Calculated properties

Q: What does Stillinger-Weber (force field) give for ordered Hg$_{0.75}$Zn$_{0.25}$Se$_{0.5}$Te$_{0.25}$S$_{0.25}$ [Pm] (+1% isotropic strain within the (001) plane)?
A: The total energy per atom referenced to zero strain is 1.574 meV per atom and the average in-plane normal stress (+ tensile, − compressive) is 0.903 GPa.

Q: What does Stillinger-Weber (force field) give for ordered Cd$_{0.2}$Zn$_{0.8}$S [R3m] (+2.4% isotropic strain within the (10-10) plane)?
A: The total energy per atom referenced to zero strain is 8.878 meV per atom and the average in-plane normal stress (+ tensile, − compressive) is 2.777 GPa.

Task: estimate the DFT (PBE) result for bismuth indate (BiInO$_3$) [Pnma] (+1% isotropic strain within the (001) plane).
Answer: total energy per atom referenced to zero strain 1.594 meV per atom and average in-plane normal stress (+ tensile, − compressive) 1.999 GPa

Q: What does PET-OMat-S+D3(BJ) (machine-learned potential) give for CdCl2 [R-3m] (+1.5% biaxial strain in the (0001) plane)?
A: The total energy per atom referenced to zero strain is 2.240 meV per atom and the average in-plane normal stress (+ tensile, − compressive) is 0.922 GPa.

Q: What does Stillinger-Weber (force field) give for gallium(III) nitride (GaN) (+1% equibiaxial strain in (0001), other strain components zero)?
A: The total energy per atom referenced to zero strain is 3.512 meV per atom and the average in-plane normal stress (+ tensile, − compressive) is 4.819 GPa.

Q: What does DFT (PBEsol) give for SiO2 [P6422] (-0.8% biaxial strain in the (0001) plane)?
A: The total energy per atom referenced to zero strain is 0.888 meV per atom and the average in-plane normal stress (+ tensile, − compressive) is -1.120 GPa.

Q: What does PET-OMAD-S (machine-learned potential) give for α-sodium hydroxide [Cmcm] (uniaxially strained by -1% along [100]) (remark: doubtful: it relaxed to a cell whose proportions differ from the given one's by over 8%)?
A: The total energy per atom referenced to zero strain is 0.151 meV per atom and the uniaxial stress (tension positive) is -0.661 GPa.

Task: estimate the PET-OMat-S (machine-learned potential) result for B2 MnZn [Pm-3m] (-3.6% biaxial strain in the (001) plane, other dimensions held).
Answer: total energy per atom referenced to zero strain 23.67 meV per atom and average in-plane normal stress (+ tensile, − compressive) -8.662 GPa

Task: estimate the DFT-LDA result for AlB3As4 [P-43m] (-4.5% biaxial strain in the (001) plane) (remark: doubtful: it includes the strain energy of another functional's geometry).
Answer: total energy per atom referenced to zero strain 45.99 meV per atom

Q: What does PET-OMAD-S+D3(BJ) (machine-learned potential) give for SnCdS$_2$ [R3m] (+1.5% strain along the [1-100] axis, no transverse cell relaxation)?
A: The total energy per atom referenced to zero strain is 0.735 meV per atom and the uniaxial stress (tension positive) is 0.680 GPa.

Task: estimate the DFT (PBE) result for ZnHgCdSe$_3$ [Imm2] (uniaxially strained by -0.75% along [100]).
Answer: total energy per atom referenced to zero strain 0.402 meV per atom and uniaxial stress (tension positive) -0.336 GPa

Task: estimate the PET-OMat-S (machine-learned potential) result for Pt$_3$NiGeSi$_3$ [Pm] (-3.6% isotropic strain within the (010) plane).
Answer: total energy per atom referenced to zero strain 23.03 meV per atom and average in-plane normal stress (+ tensile, − compressive) -7.119 GPa

Task: estimate the DFT (PBE) result for ordered PbZr$_{0.5}$Ti$_{0.5}$O$_3$ [Amm2] (uniaxially strained by +2% along [010]).
Answer: total energy per atom referenced to zero strain 2.209 meV per atom and uniaxial stress (tension positive) 2.450 GPa

Q: What does SevenNet-0 (machine-learned potential) give for Nb$_2$Ta$_2$HfN$_5$ [I4mm] (+0.75% isotropic strain within the (001) plane)?
A: The total energy per atom referenced to zero strain is 1.913 meV per atom and the average in-plane normal stress (+ tensile, − compressive) is 3.556 GPa.

Q: What does PET-OMat-S (machine-learned potential) give for potassium niobium oxide (KNbO$_3$) [P4mm] (-0.8% isotropic strain within the (001) plane)?
A: The total energy per atom referenced to zero strain is 1.300 meV per atom and the average in-plane normal stress (+ tensile, − compressive) is -1.725 GPa.

Task: estimate the GFN1-xTB (tight binding) result for a 2D sheet of Mo$_2$WS$_4$TeSe (in-plane ε$_{xx}$ = ε$_{yy}$ = +1.5%).
Answer: total energy per atom referenced to zero strain 4.322 meV per atom and average in-plane stress σ$_{2D}$ (+ tensile, − compressive) 1.448 N/m

Q: What does DFT (PBE) give for GeSi2O6 [C2] (+2.4% uniaxial strain along [100])?
A: The total energy per atom referenced to zero strain is 1.407 meV per atom and the uniaxial stress (tension positive) is 1.553 GPa.

Q: What does EAM (force field) give for gold (Au) (uniaxially strained by -1.6% along [001])?
A: The total energy per atom referenced to zero strain is 0.501 meV per atom and the uniaxial stress (tension positive) is -0.512 GPa.

Task: estimate the PET-OMat-S (machine-learned potential) result for TiTaSiGe [Pmm2] (-1% uniaxial strain along [010]).
Answer: total energy per atom referenced to zero strain 0.369 meV per atom and uniaxial stress (tension positive) -0.746 GPa

Task: estimate the SevenNet-0 (machine-learned potential) result for hcp Fe [P63/mmc] (+2.25% biaxial strain in the (10-10) plane, other dimensions held).
Answer: total energy per atom referenced to zero strain 5.005 meV per atom and average in-plane normal stress (+ tensile, − compressive) 1.897 GPa

Task: estimate the DFT (PBE) result for Cu2InGaSe4 [I-42m] (+0.75% uniaxial strain along [001]).
Answer: total energy per atom referenced to zero strain 0.163 meV per atom and uniaxial stress (tension positive) 0.323 GPa

Task: estimate the DFT (PBE) result for Ga$_4$Pt$_4$YLa [P4mm] (-2% isotropic strain within the (001) plane) (remark: doubtful: it includes the strain energy of another functional's geometry).
Answer: total energy per atom referenced to zero strain 16.46 meV per atom

Task: estimate the PET-MAD-S 1.6 (machine-learned potential) result for HgRu$_2$Si [P4/mmm] (uniaxially strained by -1.2% along [110]).
Answer: total energy per atom referenced to zero strain 1.093 meV per atom and uniaxial stress (tension positive) -2.119 GPa

Q: What does PET-OMat-S (machine-learned potential) give for CoFe$_6$ [C2/m] (uniaxially strained by -0.5% along [001])?
A: The total energy per atom referenced to zero strain is 0.206 meV per atom and the uniaxial stress (tension positive) is -1.208 GPa.